First-principles data

Calculations on cubic Mg₃TiPt₂ [#227] with DFT (r2SCAN) yield a small-sphere absorption in water over the 400–700 nm range of 14 μm²/μm³ and a small-sphere absorption in water over the 700–1350 nm range of 3.6 μm²/μm³.
Calculations on Cu2Al [I4/mmm] with DFT (r2SCAN) yield a small-sphere absorption in water over the 400–700 nm range of 19 μm²/μm³ and a small-sphere absorption in water over the 700–1350 nm range of 3.1 μm²/μm³.
With r2SCAN+rVV10, we obtain for orthorhombic Ba₂Pd₂Bi [#71] a small-sphere absorption in water over the 400–700 nm range of 17 μm²/μm³ and a small-sphere absorption in water over the 700–1350 nm range of 8.2 μm²/μm³.
Calculations on orthorhombic Mg₅HfAu₆ [#71] with DFT (r2SCAN) yield a small-sphere absorption in water over the 400–700 nm range of 18 μm²/μm³ and a small-sphere absorption in water over the 700–1350 nm range of 2.6 μm²/μm³.